Calculated properties

| Compound | Case | Theory | Remark | Stable charge with the Fermi level at the VBM of Si0.25Ge0.75 [e] | Stable charge with the Fermi level at the CBM of Si0.25Ge0.75 [e] |
|---|---|---|---|---|---|
| a Si vacancy near the interface of SiO2 on relaxed Si0.25Ge0.75(001) | 1.0 Å into the Si0.25Ge0.75 from interface 1, at a site bonded to 1 Ge + 1 O + 2 Si | HSE06 hybrid DFT | one site in one model; shallow levels aren't counted; a nearby site is lower; a lower state of another sort isn't counted; includes a wider rearrangement of the stack; its rebonding leaves an atom further out short of a bond | 0.00 | -2 |